Calculated properties

r2SCAN+rVV10//rev-vdW-DF2 run on CHC adsorbed on Ir(111) precovered with 4.8 CH3C per nm², 1.03 nm² cell (remark: the same calculation in rev-vdW-DF2 missed its lab check on clean surfaces) finished: E_f (vs. CH4(g), H2(g)) = 3.13 eV, change in adsorbate binding energy from the clean surface (positive = weakened, negative = strengthened) = 0.52 eV
DFT-HSE06 run on α-quartz GeO2 (space group P3121), interstitial W (remark: this charge state isn't settled) finished: r_min(W–O), charge state q = +4 = 1.70 Å, r_min(W–O), charge state q = +3 = 1.79 Å, r_min(W–O), charge state q = +2 = 1.75 Å
DFT-r2SCAN run on amorphous Ga-Zn oxide (Ga:Zn = 1:5), O vacancy (charge +1; the missing O was bonded to 1 Ga and 3 Zn; nearest metals Ga at 1.7 Å, Zn at 1.9 Å, Zn at 2.5 Å, Zn at 2.7 Å and Ga at 3.2 Å) (remark: not checked against measurements; a learned potential made the glass; this form is never the stable one in HSE06) finished: rms width of the whole ESR spectrum from In, Ga and H hyperfine coupling = 80.8 mT, second-moment width √M2 of the full In, Ga and H ESR hyperfine envelope omitting the nucleus with the largest share of M2 = 1.2 mT, effective fraction of the ~150-atom cell over which the spin is delocalised (participation ratio) = 0.041
ωB97M-V//ωB97X-D3(BJ) run on gas-phase dissociative electron attachment e⁻ + Ru(chd)(CO) → Ru(CO)⁻ + chd, chd: 1,3-cyclohexadiene (remark: not checked against measurements) finished: thermochemical reaction threshold ΔE(0 K) = 1.55 eV
binary-encounter-Bethe (BEB) theory on Hartree-Fock orbitals with an ωB97M-V threshold run on gaseous XeF2, name: xenon difluoride (remark: not checked against measurements) finished: total electron ionization cross section at 15 eV = 0.368 Å², total electron ionization cross section at 20 eV = 1.35 Å², total electron ionization cross section at 30 eV = 3.28 Å², total electron ionization cross section at 50 eV = 5.22 Å², total electron ionization cross section at 70 eV = 5.91 Å², total electron ionization cross section at 100 eV = 6.09 Å²
DFT-r2SCAN run on a-InGaZnO4, O atom (bonded to 1 In, 1 Ga and 1 Zn; 3.03 Å from the defect) at an O vacancy (charge 0; the missing O was bonded to 2 In and 1 Zn; nearest metals In at 1.7 Å, In at 2.0 Å, Zn at 2.6 Å, Ga at 3.4 Å and Ga at 3.7 Å) (remark: such values missed their lab check; a learned potential made the glass) finished: oxygen-17 quadrupolar coupling C_Q = 5.11 MHz, quadrupolar asymmetry = 0.36
transition-state theory on optB88-vdW//r2SCAN+rVV10 run on bare Ru(0001), tricarbonyl(trimethylenemethane)ruthenium adsorbed on a full inhibitor layer of benzenethiol (bound by PhSH → C6H5* + S* + ½ H2; 1.9 per nm²), 1.57 nm² cell (remark: not checked against measurements; it binds more strongly between the inhibitors; rates may be too high at low temperature; with estimated vibrations) finished: activation energy for molecular desorption from the Arrhenius equation at 250 °C = 0.60 eV, common logarithm of k_des in s⁻¹ for the molecularly adsorbed species leaving intact at 150 °C = 10.4, common logarithm of k_des in s⁻¹ for the molecularly adsorbed species leaving intact at 250 °C = 11.8, common logarithm of k_des in s⁻¹ for the molecularly adsorbed species leaving intact at 350 °C = 12.7
transition-state theory on ωB97M-V//r2SCAN+rVV10 run on amorphous SiO2 with 4.1 OH per nm², reaction O-H* + Hf(MeCp)2Me(OMe) → O-Hf(MeCp)2Me* + MeOH (Hf(MeCp)2Me(OMe) = methoxo(methyl)bis(methylcyclopentadienyl)hafnium) at a full inhibitor layer of (dimethylamino)trimethylsilane (bound by SiMe3(NMe2) + H* → SiC3H9* + C2H7N; 2.8 per nm²), less one molecule per cell,, 1.45 nm² cell, gas at 10 Pa (remark: not checked against measurements; an unconfirmed saddle; one patch of a glass that a learned potential made; the separated products may be too high; the slab has a lower form; with estimated vibrations) finished: log10 of the net rate per site in s⁻¹ at 150 °C, ignoring competing reactions = -0.4, log10 of the net rate per site in s⁻¹ at 250 °C, ignoring competing reactions = -0.6, log10 of the net rate per site in s⁻¹ at 350 °C, ignoring competing reactions = -1.0
PBE0-D3(BJ)//ωB97X-D3(BJ) run on gas-phase electron–SbBr2 collision process yielding the SbBr⁺ fragment ion, a neutral Br atom and 2 free electrons (remark: not checked against measurements) finished: thermochemical reaction threshold ΔE(0 K) = 10.98 eV
detailed balance with unit sticking on r2SCAN+rVV10//rev-vdW-DF2 run on CH2NH adsorbate on the Si termination of hexagonal MoSi2(10-11) (remark: the same calculation in rev-vdW-DF2 missed its lab check on binding energies) finished: log10 of the rate constant for desorption in s⁻¹ at 200 °C = -6.2, log10 of the rate constant for desorption in s⁻¹ at 300 °C = -2.0, log10 of the rate constant for desorption in s⁻¹ at 400 °C = 0.9
r2SCAN + Boltzmann transport with a constant mean free path run on CaCd2 (space group P63/mmc), r2SCAN structure (remark: not checked against measurements) finished: three-axis average of the transverse orbital MR at a field-mean free path product of 100 T nm = 4.4 %, three-axis average of the transverse orbital MR at a field-mean free path product of 1000 T nm = 81 %, longitudinal Lorentz-force magnetoresistance Δρ/ρ0 (three-axis mean, B × mean free path = 100 T nm) = 1.8 %, longitudinal Lorentz-force magnetoresistance Δρ/ρ0 (three-axis mean, B × mean free path = 1000 T nm) = 22 %
r2SCAN+rVV10 run on H-terminated Si(100)-(2×1) with one H per dimer atom, reaction Si-H* + AlMe2Cl → Si-AlMeCl* + CH4 (ligand exchange on a hydrogen-ended surface), in-plane supercell area of 1.18 nm² (remark: not checked against measurements) finished: reaction barrier with respect to the adsorbed initial state = 1.09 eV, ETS relative to the separated reactants = 0.51 eV, E(TS) − E(adsorbed products) = 1.34 eV, overall Ea (max. rise from any state to a later state, incl. desorption) = 1.09 eV